DFT results

- Zr4Au4AlGa3 (#215): HSE06 calculated energy gap 0.94 eV
- Sc2NiAs (Amm2), (010) surface, 9.1 Å film: PBEsol calculated energy gap 0.00 eV
- V3InO6 (#146): HSE06 (remark: doubtful) calculated energy gap 1.82 eV
- InGaAsSb (#99): LDA calculated energy gap 0.00 eV
- Mg5LaAg4 (1 1 0) (#123), film thickness 9.3 Å: PBEsol calculated energy gap 0.00 eV
- SrRuGe3 (I4mm), (100) surface, 8.9 Å film: HSE06 calculated energy gap 0.00 eV
- CdC2N2S2 (#15): TASK calculated energy gap 3.56 eV
- Ba6PtS5 (0 1 0) (#12), film thickness 13.4 Å: HSE12s+SOC calculated energy gap 2.63 eV
- Y2ZnSnN4 (#6): v2-sregTM calculated energy gap 0.25 eV
- CaLaNiCu (0 1 0) (#38), film thickness 3.9 Å: r2SCAN calculated energy gap 0.00 eV
- CoPt3 (#139): BEEF-vdW calculated energy gap 0.00 eV
- Ti2InN MAX phase: HISS calculated energy gap 0.00 eV [experimental value: band gap 0 eV (Cr2AlC type, a metal, no gap)]